Simulation summary

According to DFT-PBEsol, a neutral V_Al center in Al4NbZr (space group F-43m, #216) (24-atom supercell) has a density of states within about 0.4 eV of the Fermi energy of 0.335 states/eV per atom.

According to DFT-PBEsol, an As_N center (site 6 of 7) in Cr3Ti2Hf2N7 (space group R3m, #160) (doped with 4.76% arsenic) (remark: doubtful) has a density of states within about 0.4 eV of the Fermi energy of 0.382 states/eV per atom and a largest local magnetic moment (spin contribution) of 2.054 Bohr magnetons.

At the DFT (LDA) level, a neutral V_Mg center (14-fold site) in Pd4ZrMg3 (space group P4/mmm, #123) (32-atom supercell) shows a density of states within about 0.4 eV of the Fermi energy of 0.509 states/eV per atom.

According to DFT-PBEsol, Ga6Mg2Ba (space group Immm, #71) has a density of states within about 0.4 eV of the Fermi energy of 0.334 states/eV per atom.